Calculated properties

PBEsol ΔSCF on r2SCAN+rVV10 geometries predicts that an N atom (bonded to N and O) of intact adsorbed N2O on fluorinated (001)-oriented m-HfO2 slab with 7.6 bridge-bonded F atoms per nm² (surface coverage 0.95 nm⁻²) (remark: its lab check passed, but had no case like this; one of several forms of this termination; the surface is metastable, as it has a lower form; less sure, as electrons probably drifted into a level that the hole pulls down) has a core-level N 1s binding energy (from the vacuum level of the adsorbate-free surface, calibrated to one measured line) of 411.49 eV.